DFT (r2SCAN) predicts that an O atom (bonded to 2 In and 1 Ga; 3.18 Å from the defect) at an O vacancy (charge 0; the missing O was bonded to 1 In and 3 Zn; nearest metals Zn at 1.6 Å, Zn at 1.8 Å, In at 1.9 Å, Zn at 2.5 Å and Ga at 3.3 Å) in a-InGaZnO4 (remark: not checked against measurements; a learned potential made the glass; with the core hole its sign may differ) has an initial-state ΔBE(O 1s) vs. the O mean in the defect-free film of -0.04 eV and an initial-state O 1s core-level shift (CLS) from the same atom's binding energy in the pristine structure of -0.07 eV.